{"compound": "P (elemental phosphorus)", "space_group": "P2/m, monoclinic", "method": "r2SCAN+rVV10", "hole mass (at 5° from the normal to the bc plane) [m_e]": 0.17, "hole mass (at 5° from c) [m_e]": 1.1, "hole mass (along b) [m_e]": 1.9, "lab value": "P (black, Cmce): hole mass 0.26 m_e"}
{"compound": "As3GaNi12", "space_group": "P4/mmm, tetragonal", "method": "r2SCAN", "mean Bader charge (Ni) [e]": 0.00, "mean Bader charge (Ga) [e]": 0.44, "mean Bader charge (As) [e]": -0.15}
{"compound": "La3Mg2Ga9", "space_group": "Immm", "method": "r2SCAN", "resistivity times mean free path along worst axis [×10⁻¹⁶ Ω m²]": 43.0}
{"compound": "AgBa2O6W", "space_group": "C2/m, monoclinic", "method": "HSE06", "sizes of the largest moments within atomic spheres (Ag) [μB]": 0.52}